First-principles data

KV6O11 (P2_1) was studied in r2SCAN+U, where its valence-band hole effective mass at an angle of 14° to the reciprocal axis a* equals 3.0 m_e, its effective hole mass along a direction tilted 14° from the c axis equals 4.1 m_e and its b-axis hole effective mass equals 14 m_e.